Calculated properties

Sb substituting for Si at the coincidence interface of C54 TiSi2(001) with Ru(0001), substituting on the most open Si site, one solute atom per 0.79 nm², matched at 1:3 surface cells, rotated by 29.9°, Ru strained by 2% and 1.4%, with a the shortest axis and c the longest; DFT (r2SCAN) (remark: not checked against measurements; an idealized interface, with no sites tried inside the Ru); segregation energy E_seg (zero: solute substituting in bulk TiSi2, negative: bound): -0.08 eV
Si substituting for Ti at the metastable form of the coincidence interface of C54 TiSi2(001) with N-terminated wurtzite AlN(000-1), one antisite atom per 0.79 nm², matched at 4:9 surface cells, rotated by 0.1°, AlN strained by 2.5% and 1.9%, with a the shortest axis and c the longest; RPBE (remark: not checked against measurements; an idealized interface, with no sites tried inside the AlN; the clean interface may be only metastable; the antisite atom relaxes over 1 Å off that site); segregation energy at the most stable site, relative to a substitutional site in bulk TiSi2 (negative = favorable segregation): -3.16 eV
Si-site W at the (011) twin boundary in the C54 phase of TiSi2, substituting for Si 2.0 Å from the boundary plane, one solute atom per 1.13 nm², with a the shortest axis and c the longest; DFT (r2SCAN) (remark: not checked against measurements); segregation energy E_seg (zero: solute substituting in bulk TiSi2, negative: bound): -0.07 eV
Cl substituting for Si at the coincidence interface of C54 TiSi2(001) with Si-terminated 3C-SiC(111), one solute atom per 0.59 nm², matched at 3:7 surface cells, rotated by 10.7°, SiC strained by 1.6% and 1%, with a the shortest axis and c the longest; DFT (PBEsol) (remark: not checked against measurements; an idealized interface, with no sites tried inside the SiC); segregation energy at the most stable site, relative to a substitutional site in bulk TiSi2 (negative = favorable segregation): -1.05 eV